Crystal & Symmetry & Case & Functional & Remark & Result \\
\hline
BiInSb$_2$Se$_6$ & Cm & two-dimensional (2D) nanosheet, 2 layers & HSEsol & doubtful & CBM depth below vacuum 4.65 eV \\
titanium indium aluminum nitride Ti$_3$InAl$_4$N$_8$ & P3m1 & - & PBEsol & - & volume per atom 11.7 Å³ per atom \\
intermetallic Pd$_2$CuAl$_3$ & P4/mmm & - & PBEsol & - & theoretical E$_g$ 0.00 eV \\
intermetallic CaPdGa$_{11}$ & P$\bar{1}$ & - & HSE06 & - & N(E) within ~0.4 eV of E$_F$ 0.306 states/eV per atom \\